Si (Fd-3m), silicon recoil atom, single 11.9 eV recoil event, 4 Si nearest neighbours, 144-atom supercell at 0 K, initial velocity ~3° from [-2-1-1] and 59° from the vector to one of those neighbours, aimed to miss the Si atom 4.4 Å ahead by 0.8 Å
functional: r2SCAN molecular dynamics
remark: from the last frame, without relaxing
final N_vac(Si): 1
final N_int + N_off-site + N_antisite: 1
number of same-species replacements: 1
final PKA distance d_final from its starting site: 4.5 angstrom